Calculated properties

PBEsol+DMFT predicts that AlCuNi (space group Imma) has a maximum long-time d-shell magnetic moment in the paramagnetic phase of 0.086 μB, a largest unscreened (instantaneous) d-shell local moment of 0.991 μB and a ratio of the quasiparticle effective mass to the band mass of 1.338.
GGA-PBEsol predicts that Ag<sub>2</sub>GeSeTe<sub>2</sub> (space group Cmc2<sub>1</sub>) has an E<sub>f</sub> of -0.05 eV atom⁻¹.
M06-2X predicts that F<sub>6</sub>HgLi<sub>2</sub>Mg (space group R3) (+3% strain along the [0001] axis, no transverse cell relaxation) has a theoretical smallest direct gap of 8.639 eV.
MACE-MPA-0 (machine-learned potential) gives Mg<sub>3</sub>Nb<sub>2</sub>O<sub>8</sub> (space group C2/m) (-1.5% uniaxial deformation along [001]) a strain energy E<sub>s</sub> of 1.266 meV/atom and a uniaxial tensile stress (negative in compression) of -2.175 GPa.
Experimentally, CaSnO3 (perovskite, Pnma) has an optical gap of 4.44 eV. r2SCANh+SOC gives CaSnO3 (space group C2/m) a theoretical bandgap of 3.82 eV.
r²SCAN gives AgInMn<sub>2</sub>Te<sub>4</sub> (space group I-42m) (-0.75% biaxial strain parallel to (001)) a lowest ω<sub>opt</sub>(Γ) (< 0 if imaginary) of 37.40 cm-1.
PET-OMat-S (machine-learned potential) predicts that lanthanum oxyselenide (space group P-3m1) (2 GPa) has a direction-averaged lattice contribution to the thermal conductivity at 300 K of 9.198 W m⁻¹ K⁻¹, an in-plane (⊥ c) lattice thermal conductivity at 300 K of 9.843 W m⁻¹ K⁻¹, a lattice thermal conductivity parallel to c (300 K) of 7.907 W m⁻¹ K⁻¹ and a mean phonon thermal conductivity κ<sub>ph</sub> at 300 K, excluding phonon-isotope scattering of 9.372 W m⁻¹ K⁻¹.
RPA@r2SCAN gives C<sub>3</sub>MoSi<sub>2</sub> (space group P3m1) an E<sub>f</sub> of 0.12 eV atom⁻¹.
GGA-PBEsol gives BaNb<sub>2</sub>O<sub>6</sub>Sr (space group Fm-3m) (remark: without LO-TO splitting) a highest optical phonon frequency at Γ of 737 cm-1.
GGA-PBEsol gives Ge<sub>7</sub>Pb (space group I-42m) (remark: metallic, and in good metals electrons carry most of the heat; the lattice part leaves out scattering by electrons, so may be too high) a lowest ω<sub>opt</sub>(Γ) (< 0 if imaginary) of 51.16 cm-1, a direction-averaged lattice contribution to the thermal conductivity at 300 K of 12.71 W m⁻¹ K⁻¹, an in-plane (⊥ c) lattice thermal conductivity at 300 K of 13.34 W m⁻¹ K⁻¹, a lattice thermal conductivity parallel to c (300 K) of 11.45 W m⁻¹ K⁻¹ and a mean phonon thermal conductivity κ<sub>ph</sub> at 300 K, excluding phonon-isotope scattering of 13.21 W m⁻¹ K⁻¹.
mBEEF gives Ga<sub>2</sub>S<sub>4</sub>Sb (space group I4/m) (+2.4% biaxial strain parallel to (001)) a cell volume per atom of 26.8 A^3/atom.
AM05 predicts that potassium thioantimonite (space group R3m) (remark: doubtful: it includes the strain energy of another functional's geometry) has an E<sub>f</sub> of -0.87 eV atom⁻¹.